First-principles data

Mn2Se4Zn (space group Fd-3m)
functional: r²SCAN
interband ε2 (0.5 eV): 35
interband ε2 (0.75 eV): 23
interband ε2 (1 eV): 13
interband ε2 (1.25 eV): 11
interband ε2 (1.5 eV): 4.8
interband ε2 (2 eV): 5.0

LuPd2Sn (space group Fm-3m)
functional: r²SCAN
interband ε2 (3 eV): 5.8
interband ε2 (5 eV): 8.8

VCo2Zn (space group Fm-3m)
functional: r²SCAN
interband ε2 (3 eV): 22
interband ε2 (5 eV): 7.0

BCo4Dy (space group P6/mmm)
functional: r²SCAN
interband ε2 (0.5 eV): 75
interband ε2 (0.75 eV): 57
interband ε2 (1 eV): 49
interband ε2 (1.25 eV): 36
interband ε2 (1.5 eV): 31
interband ε2 (2 eV): 22